Simulation summary

At the DFT (r2SCAN) level, RbSb(SO₄)F₂ [Pna2₁, orthorhombic] shows a largest piezoelectric energy harvesting (PEH) figure of merit of 0.82 GPa.
According to r²SCAN+rVV10 and r²SCAN, NH₄NaSO₄·2H₂O [P2₁2₁2₁, orthorhombic] has a largest piezoelectric energy harvesting (PEH) figure of merit of 0.02 GPa.
According to r²SCAN+rVV10 and r²SCAN, C₁₂H₂₂CaO₁₄ [C2, monoclinic] has a largest piezoelectric energy harvesting (PEH) figure of merit of 0.44 GPa.
At the r²SCAN+rVV10 and r²SCAN level, KAs [P212121] shows a largest piezoelectric energy harvesting (PEH) figure of merit of 0.56 GPa.
At the DFT (r2SCAN) level, CaBi₂ZrO₆ [R3, rhombohedral] shows a largest piezoelectric energy harvesting (PEH) figure of merit of 77.4 GPa.
At the DFT (r2SCAN) level, HgBeSe₂ [P4̄m2, tetragonal] shows a largest piezoelectric energy harvesting (PEH) figure of merit of 1.1 GPa.
At the DFT (r2SCAN) level, Ag₂ZnSiO₄ [I4̄, tetragonal] shows a largest piezoelectric energy harvesting (PEH) figure of merit of 6.2 GPa.
According to DFT (r2SCAN), BaCa₃Si₁₀O₆N₁₂ [P1, triclinic] has a largest piezoelectric energy harvesting (PEH) figure of merit of 65.4 GPa.